First-principles data

| crystal | functional | minimum Al-Al distance [Å] |
|---|---|---|
| Σ9(114)[1-10] symmetric tilt GB in fcc Al | r²SCAN | 2.62 |